DFT results

| Formula | Case | Functional | Remark | Result |
|---|---|---|---|---|
| MoI* dissociation to Mo* and I* on the Mo(111) surface | - | RPBE//rev-vdW-DF2 | - | ETS − EIS, with the adsorbed reactant as initial state 0.29 eV |
| beta-silicon nitride | C_Si-B_Si complex, charge +1, spin 1, about Cs symmetry, nucleus: N with 1 B at 1.57 Å and 2 Si at 1.73 Å, 2.45 Å from the atom with the most spin, mean of 2 alike | r2SCAN on HSE06 geometries | in a test radical the isotropic part was over 25% off the all-electron value | isotropic part of the nitrogen-14 hyperfine tensor 6.88 MHz; axial part b of the ¹⁴N hyperfine interaction (A∥ = a_iso + 2b) 3.06 MHz |